When HF on the bare p(2×2)-reconstructed Si(100) surface with buckled dimers (molecular adsorbate, areal density 0.85 nm⁻²) is calculated with HSE06-D3//r2SCAN+rVV10 (remark: the same calculation in r2SCAN+rVV10 missed its lab check; at best metastable, as a reacted form is lower in r2SCAN+rVV10), the adsorption energy (negative if bound) is -0.28 eV.
We ran r2SCAN+rVV10 on the reaction B-O + NH3 → B-NH2 + H-O of one molecule with one B-O bond in amorphous Si30B8O72 (borosilicate glass, 4 B : 15 Si) (product of attack on B bonded to 3 O at one representative 1.36 Å bond, leaving O bonded to 1 B and 1 Si, 145° bond angle at that O) (remark: the glass is a bond-switching model) and found that its distance from the attacked B to the leaving O is 2.92 Å, its distance from the attacked B to the molecule's N is 1.42 Å, its distance from the molecule's N to the transferred H is 1.70 Å and its distance from the leaving O to the transferred H is 0.99 Å.
When a pair of neutral Ag and Bi atoms in vacuum (lowest electronic state found, head-on collision, vs. center-of-mass energy) is calculated with scalar-relativistic ωB97M-V (remark: not checked against measurements; lacks spin-orbit coupling, which matters here), the distance of closest approach (at 1 eV) is 2.108 Å, the distance of closest approach (at 3 eV) is 1.993 Å, the distance of closest approach (at 10 eV) is 1.789 Å, the distance of closest approach (at 30 eV) is 1.557 Å and the distance of closest approach (at 100 eV) is 1.282 Å.
We ran DD-r2SCAN on the point defect Co_La in hexagonal La2O3 (P-3m1) (lowest-energy structure taken separately for each charge) (remark: not checked against measurements) and found that its relaxation volume (charge -2, Fermi level at the valence band top) is 4.1 Å³ and its relaxation volume (charge -2, Fermi level at the conduction band bottom) is 3.1 Å³.